* Pr3AsSe2 in Immm: the free ion's multiplets μ_eff (free f ion, 300 K) 3.6 μB